BuPO3H2 adsorbed on amorphous SiO2 with 4.1 OH per nm², molecularly adsorbed at 0.69 per nm² by r²SCAN+rVV10 (remark: one small patch, and a learned potential made the glass; the surface is metastable, as it has a lower form) → minimum H-bond length, surface O-H···O (H···acceptor distance) 1.74 Å, maximum change in P–O bond length upon adsorption 0.032 Å, maximum change in O–H bond length upon adsorption 0.020 Å